Task: estimate the DD-PBE0 result for Ga2S2Te (I4_1md) (-3% (110) biaxial strain).
Answer: calculated electronic band gap 3.0 eV